BP (F-43m, #216), Ga on P's site at the P core of the 30° Shockley partial, Burgers vector 1/6⟨112⟩, line along ⟨110⟩, glide plane (111), core structure: glide set, with its core atoms paired along the line, one defect per 12.8 Å of line by DFT (r2SCAN) -> shortest interatomic distance from Ga in the bulk crystal (charge state -1) 2.05 Å, Lowdin charge of Ga, bulk defect in charge state -1 0.27 e, Hirshfeld magnetic moment of Ga in the bulk in charge state -1 0.16 μB